compound; space group; case; functional; S (300 K, doping 1e+18 cm⁻³) [uV/K]; S (300 K, doping 1e+19 cm⁻³) [uV/K]; S (300 K, doping 1e+20 cm⁻³) [uV/K]; S (300 K, doping 1e+21 cm⁻³) [uV/K]
monoclinic Y₄MgSe₇; Cm; holes in the valence band; HSE06 with spin–orbit coupling; 441; 249; 92; 28